Formula & Space group & System & Functional & ⁹¹Zr quadrupole coupling constant C$_Q$ [MHz] & Voronoi spin population of the atom [electrons] \\
\hline
monoclinic ZrO$_2$ & No. 14 & Ge$_{\mathrm{Zr}}$–Si$_{\mathrm{Zr}}$ complex, charge +1, spin 1/2, about C1 symmetry, nucleus: Zr with 7 O at 2.00 to 2.44 Å, 2.12 Å from the atom with the most spin & r2SCAN on HSE06 geometries & 40.8 & -0.014 \\